HSE run on amorphous InGaZnO4 of low density (4.75 g/cm³), interstitial H (charge 0; as H on metal; nearest metals Zn at 1.8 Å, Zn at 1.8 Å, In at 2.7 Å, Ga at 2.9 Å and In at 3.1 Å) (remark: not checked against measurements; a learned potential made the glass; the structure isn't a minimum in HSE06) finished: formation energy of this charge state above the mean of its two neighbours, positive if never stable, hydride only at -1 = 2.22 eV